Computed values

5-atom Ru cluster on the bare GaN(101̄0) surface, unreacted with the surface / DFT-PBEsol (remark: the same calculation in r2SCAN+rVV10 missed its lab check; a larger cell may hold a lower, longer shape; the program warned about an electronic state) / energy of the heaped or upright form less the flat-lying form 0.53 eV
6-atom niobium cluster supported on monolayer HfS₂ in the 1T phase, unreacted with the surface / r²SCAN+rVV10 (remark: this method missed its lab check; rests on an intact structure that is metastable against reacting with the surface) / energy of the heaped or upright form less the flat-lying form -1.13 eV
a 2-atom Co cluster on β-Si3N4(10-10) with 4.5 NH2 and 4.5 NH per nm², unreacted with the surface / HSE06+D3(BJ)//r²SCAN+rVV10 (remark: the same calculation in r2SCAN+rVV10 missed its lab check; may include a change of the surface itself; an atom lies within the surface) / energy of the heaped or upright form less the flat-lying form 0.13 eV
adsorbed platinum cluster of 2 atoms on single-layer MoSe₂, unreacted with the surface / r²SCAN+rVV10 (remark: this method missed its lab check; the flat form isn't level) / energy of the heaped or upright form less the flat-lying form 0.35 eV
adsorbed manganese cluster of 3 atoms on single-layer MoTe₂, unreacted with the surface / rev-vdW-DF2 (remark: the same calculation in r2SCAN+rVV10 missed its lab check; an atom lies within the surface; rests on an intact structure that is metastable against reacting with the surface; its magnetic state differs between methods) / energy of the heaped or upright form less the flat-lying form -1.39 eV
2-atom Mn cluster on the bare GaAs(110) surface, unreacted with the surface / r²SCAN+rVV10 (remark: this method missed its lab check; an atom lies within the surface; the heaped form may be barely stable, or a saddle) / energy of the heaped or upright form less the flat-lying form -0.19 eV
Mn_2 on Si(111) terminated with 1 ML CH₃, counted as one CH₃ per top Si atom, unreacted with the surface / DFT-PBEsol (remark: the same calculation in r2SCAN+rVV10 missed its lab check; may include a change of the surface itself; an atom lies within the surface; rests on an intact structure that is metastable against reacting with the surface; the program warned about an electronic state; the flat form isn't level) / energy of the heaped or upright form less the flat-lying form -0.59 eV
supported Nb_4 cluster on bare α-Al₂O₃(0001), unreacted with the surface / r²SCAN+rVV10 (remark: this method missed its lab check; the flat form isn't level) / energy of the heaped or upright form less the flat-lying form 0.97 eV
a 5-atom Al cluster on bare rutile TiO2(110), unreacted with the surface / r²SCAN+rVV10 (remark: this method missed its lab check; an atom lies within the surface; the lowest form lies wholly beneath the top layer; the two forms lie at unlike depths, so it's no preference of shape; depends on the slab's thickness) / energy of the heaped or upright form less the flat-lying form 3.53 eV
Ru_n (n = 6) on an α-cristobalite SiO₂(101) slab carrying 4.9 surface NH₂ groups/nm², unreacted with the surface / r²SCAN+rVV10 (remark: this method missed its lab check; an atom lies within the surface; may include a change of the surface itself; the two forms lie at unlike depths, so it's no preference of shape; the flat form may be barely stable, or a saddle; the surface is metastable, as it has a lower form; the flat form isn't level) / energy of the heaped or upright form less the flat-lying form -5.09 eV
4-atom Co cluster on the bare IrO₂(110) surface, unreacted with the surface / RPBE (remark: the same calculation in r2SCAN+rVV10 missed its lab check; the thin slab distorts) / energy of the heaped or upright form less the flat-lying form 0.65 eV
2-atom silver cluster supported on monolayer SnS₂ in the 1T phase, unreacted with the surface / r²SCAN+rVV10 (remark: this method missed its lab check) / energy of the heaped or upright form less the flat-lying form 0.40 eV
5-atom Sb cluster on the bare ZrN(100) surface, unreacted with the surface / r²SCAN+rVV10 (remark: this method missed its lab check; the program warned about an electronic state; the flat form isn't level) / energy of the heaped or upright form less the flat-lying form 0.78 eV
a 6-atom Re cluster on Ir(111), unreacted with the surface / RPBE (remark: the same calculation in r2SCAN+rVV10 missed its lab check) / energy of the heaped or upright form less the flat-lying form 0.63 eV
a 2-atom Bi cluster on θ-TaN(0001), with a full layer of NH in the places of the next N, unreacted with the surface / r²SCAN+rVV10 (remark: this method missed its lab check; the program warned about an electronic state; the slab's magnetism may be an artefact; an idealized termination) / energy of the heaped or upright form less the flat-lying form 0.19 eV
a 5-atom Mg cluster on Pt(111), unreacted with the surface / DFT-PBEsol (remark: the same calculation in r2SCAN+rVV10 missed its lab check) / energy of the heaped or upright form less the flat-lying form 1.55 eV
Sn_5 on clean Ge(100)-p(2×2) with buckled dimers, unreacted with the surface / rev-vdW-DF2 (remark: the same calculation in r2SCAN+rVV10 missed its lab check; the flat form isn't level) / energy of the heaped or upright form less the flat-lying form 0.87 eV
supported 6-atom Ru cluster on hydroxylated m-HfO₂(1̄11) bearing 2.3 terminal and 2.3 bridging OH groups per square nanometre, unreacted with the surface / rev-vdW-DF2 (remark: the same calculation in r2SCAN+rVV10 missed its lab check; rests on an intact structure that is metastable against reacting with the surface; the flat form may be barely stable, or a saddle; the flat form isn't level) / energy of the heaped or upright form less the flat-lying form -3.58 eV